First-principles data

r²SCAN gives Sb_Se in HfPtS₂Se₂ (P-3m1) (substituted fraction x = 1/8) a net spin magnetization integrated over the cell of 1 μ_B and a highest spin moment of any atom of 0.282 μ_B.

GGA-PBEsol predicts that neutral V_In (site 2 of 4) in In₂AlN₃ (P3m1) (36-site supercell) has a net spin magnetization integrated over the cell of 3 μ_B and a highest spin moment of any atom of 0.498 μ_B.

r2SCAN+D3(BJ)-ATM gives S_Br (3-fold site) in Li₂CaBr₄ (C2/m) (substituted fraction x = 1/20) a net spin magnetization integrated over the cell of 1 μ_B and a highest spin moment of any atom of 0.641 μ_B.

SOGGA predicts that neutral V_Br in CsSrSbBr₆ (P312) (27-site supercell) has a net spin magnetization integrated over the cell of 0.999 μ_B and a highest spin moment of any atom of 0.327 μ_B.

r2SCAN+D3(BJ) gives As substituting for Se (site 4 of 4) in ZrSSe (P3m1) (25% As) (remark: doubtful) a net spin magnetization integrated over the cell of 0.094 μ_B and a highest spin moment of any atom of 0.056 μ_B.

HSE06 predicts that neutral V_Al in SrAl₂As₂ (P6₃/mmc) (40-site supercell) (remark: doubtful) has a net spin magnetization integrated over the cell of 0.500 μ_B and a highest spin moment of any atom of 0.020 μ_B.

GAM gives Zn_Fe in FeF₃ (I4₁/amd) (substituted fraction x = 1/8) (remark: doubtful: the moment doesn't fit the electron count, so bands are partly filled on this k-mesh) a net spin magnetization integrated over the cell of 5.252 μ_B and a highest spin moment of any atom of 4.167 μ_B.

r2SCAN+rVV10 predicts that Ru_S (site 2 of 3) in HfS₃ (P2₁/m) (doped with 16.7% ruthenium) (remark: doubtful: the moment doesn't fit the electron count, so bands are partly filled on this k-mesh) has a net spin magnetization integrated over the cell of 1.2 μ_B and a highest spin moment of any atom of 0.863 μ_B.

GGA-PBEsol predicts that neutral V_P in sigma-Ni₂P₂O₇ (P2₁/c) (44-site supercell) (remark: not the ground state; doubtful: the cell isn't fully relaxed) has a net spin magnetization integrated over the cell of 17 μ_B and a highest spin moment of any atom of 1.642 μ_B.

PBEsol+SOC predicts that V substituting for Ti in TiMoSTe3 (P3m1) (1 in 4) (remark: doubtful: the moment doesn't fit the electron count, so bands are partly filled on this k-mesh) has a net spin magnetization integrated over the cell of 1.649 μ_B, a highest spin moment of any atom of 1.086 μ_B and a max. abs. orbital moment on a single atom of 0.115 μ_B.

r2SCAN+D3(BJ) predicts that Ru substituting for Cd in chalcopyrite CdSiAs2 (I-42d) (1 in 10) has a net spin magnetization integrated over the cell of 2 μ_B and a highest spin moment of any atom of 1.139 μ_B.

r²SCAN gives Pb_Li in RbLiMoO₄ (Cc) (substituted fraction x = 1/4) (remark: doubtful: the cell isn't fully relaxed) a net spin magnetization integrated over the cell of 1 μ_B and a highest spin moment of any atom of 0.411 μ_B.

PBEsol+SOC predicts that neutral Vac_O in BaVAsO₆ (P312) (27-site supercell) has a net spin magnetization integrated over the cell of 1.997 μ_B, a highest spin moment of any atom of 0.768 μ_B and a max. abs. orbital moment on a single atom of 0.008 μ_B.

GGA-PBEsol predicts that neutral Mnᵢ in Mn₃WO₆ (R-3) (40-site supercell) (remark: not the ground state; doubtful: the cell isn't fully relaxed) has a net spin magnetization integrated over the cell of 61 μ_B and a highest spin moment of any atom of 4.102 μ_B.

r2SCAN+rVV10 predicts that a vanadium dopant on a chromium site in scheelite-type SrCrO₄ (doped with 12.5% vanadium) has a net spin magnetization integrated over the cell of 1 μ_B and a highest spin moment of any atom of 0.207 μ_B.

PBEsol+U gives neutral Vac_F (site 1 of 2) in BaInVF₆ (P3m1) (27-site supercell) a net spin magnetization integrated over the cell of 7 μ_B and a highest spin moment of any atom of 2.671 μ_B.